Simulation summary

With rev-vdW-DF2, we obtain for solid Ir(C6H8)(C5H4Me) (C6H8 has SMILES C1=CCCC=C1) (crystalline molecular solid, P21/c symmetry, primitive-cell Z = 4) an average Ir-C bond distance of 2.197 Å, a shortest intermolecular C···H distance of 2.74 Å, a closest approach of hydrogen atoms in different molecules of 2.27 Å, a closest approach of carbon atoms in different molecules of 3.54 Å and a shortest intermolecular Ir···C distance of 4.24 Å.